SnSSe, 2D form
functional: HSE06@PBE
calculated direct gap E$_{g}$,dir: 2.080 eV